Q: What does HSE06 give for an In_Bi center in tetragonal scheelite BiVO4 (1 in 4)?
A: The calculated widest band gap in the vicinity of the Fermi level is 3.085 eV and the calculated gap between the highest occupied and lowest unoccupied levels is 3.085 eV.